| formula | symmetry | case | functional | remark | result |
|---|---|---|---|---|---|
| Ag2BaS2SeTeZr | #1 | - | HSE06 hybrid DFT | - | calculated bandgap energy 2.1 eV |
| Bi3LaMo4N12 | #5 | - | HSE06 hybrid DFT | - | atomic volume 17 Å³/atom |
| Ba2NbO6Tl | #148 | [0001] axis strained uniaxially by -0.8% | MACE-MPA-0 (machine-learned potential) | - | strain energy Es 0.422 meV atom⁻¹; σ_uniaxial (tensile > 0) -1.079 GPa |
| RbPbBi | P63mc | on the lattice of RbSnBi | SevenNet-0 (machine-learned potential) | - | bulk modulus B0 14 GPa |
| stannite CdCu2GeTe4 | - | - | DFT-LDA | - | atomic volume 27 Å³/atom |
| VCu3 | Fm-3m | - | r2SCAN+rVV10 | - | density of states within about 0.2 eV of the Fermi energy 0.530 states/eV per atom; mean magnitude of the group velocity on the Fermi surface 3.023 10⁵ m/s |
| MgAl2GeO6 | P-3m1 | -0.8% biaxial strain in the (0001) plane | HSE06+D3 | - | relative change in the (0001) interplanar spacing 0.700 % |
| C2H9N4O4P | #9 | P = 3 GPa | HSE06+BSE | - | exciton binding energy (lowest direct state) 2.423 eV; lowest optically allowed excitonic transition energy 5.061 eV; n(589 nm) with excitonic effects 1.780 |
| GeHgSe | #31 | +1.2% isotropic strain within the (001) plane | DFT (PBEsol) | - | relative change in the (001) interplanar spacing -0.117 % |
| KCdFBrCl | Pm | Pm order with 43% unlike pairs | r2SCAN meta-GGA | - | atomic volume 27 Å³/atom |
| silicon(IV) selenide | #164 | +2.25% biaxial strain parallel to (0001), zero out-of-plane strain | HSE06+D3 | - | effective mass of electrons 0.33 m_0 |
| Ni3PtSe6 | #146 | - | rVV10 | - | formation energy from the elements -0.2 eV per atom |
| AgBrCl3Ga | #1 | - | DFT (PBEsol) | - | bulk modulus B0 6 GPa |
| AgLuSSe | #12 | - | TM | - | calculated bandgap energy 1.8 eV |
| ordered In0.2Al0.8P0.2Sb0.8 | #82 | P = 1 GPa | r2SCAN+rVV10 | - | effective mass of electrons 0.31 m_0 |
| Zr2TiPtS8 | P2/m | +1.2% uniaxial strain along [010] | rev-vdW-DF2 | doubtful: the gap is so narrow that the bands may be inverted | effective mass of electrons 1.31 m_0 |